Simulation summary

KMoO3 (Pm-3m) was studied in G₀W₀@r²SCAN, where its narrowing of the bands at the Fermi level by G0W0 from r2SCAN equals 5 %, its occupied bandwidth by G0W0 from r2SCAN equals 1.33 eV and its quasiparticle weight Z at the Fermi level by G0W0 from r2SCAN equals 0.64.
NaSb3Te2 (P-3m1) was studied in r2SCAN meta-GGA, where its volume equals 31.1 Å³/atom.